## monoclinic hafnium dioxide (P2₁/c), Y_Hf-Sc_Hf complex, charge 0, atom: Sc with 7 O at 2.06 to 2.29 Å, part of the defect
PBEsol ΔSCF on r2SCAN geometries results
remark: such values missed their lab check, which had only other elements
Sc 2p BE shift referenced to the scandium-on-hafnium defect with charge -1: 0.24 eV